Calculated properties

Compound; Case; Functional; Remark; Result
(2×1) Si(100) with Cl on every dimer atom, one each; "etch step Cl2(g) → Cl (near the surface, with no covalent bond to it) + Cl (on a further Si), with none of the surface's bonds parted (the first reaction of Cl2 near the Si-Ge back bond of (*Ge)SiCl3; once the site has reacted with 2 Cl2; Ge in place of two of the site's Si neighbours), surface unit cell of 1.18 nm²"; HSE06-D3(BJ)//r²SCAN+rVV10; "r2SCAN+rVV10 missed its lab check on barriers; a higher saddle may lie on the way; another bond may react more easily; includes the strain of a crowded layer"; "activation energy from the adsorbed state 1.55 eV; TS energy relative to separated reactants 1.33 eV; overall activation barrier (maximum energy increase from any state to a subsequent one) 1.55 eV"
a-SiO2 with 4.1 Si-CH3 groups/nm²; etch step (*O)3Si(CH3) + HCl(g) → (*O)2SiCl(CH3) + *OH (HCl breaking the Si-O back bond), four-coordinate Si site, Si-O = 1.62/1.64/1.67 Å and Si-C = 1.85 Å in the initial state, 1.62 Å bond dissociates, 1.45 nm² periodic cell; RPBE//r²SCAN+rVV10; "r2SCAN+rVV10 missed its lab check on barriers; a higher saddle may lie on the way; may include the release of crowding strain; one patch of a glass that a learned potential made; one site of one small amorphous model; the saddle covers only part of the step"; "activation energy from the adsorbed state 1.29 eV; barrier height relative to the separated reactants 1.25 eV; E_a,rev 0.51 eV"
Cl-covered Si(001)-2×1; "reaction SiH4(g) + Cl* → SiH3* + HCl(g) (exchange with a surface group; the two bonds swap partners) at a surface Ge atom next to Si, 2.36 nm² cell"; HSE06-D3(BJ)//r²SCAN+rVV10; "not checked against measurements; a higher saddle may lie on the way; other bonds change too; the saddle covers only a later part of the step"; "activation energy from the adsorbed state 1.57 eV; transition state energy with respect to the isolated reactants 1.40 eV; reverse barrier from the adsorbed products 1.19 eV"